Within rev-vdW-DF2//r2SCAN+rVV10, the reaction HfCl4 → HfCl3* + Cl* on pristine Ru(0001) (1.01 nm² supercell) (remark: not checked against measurements) is found to have an E(adsorbed products) − E(separated reactants) of -2.41 eV.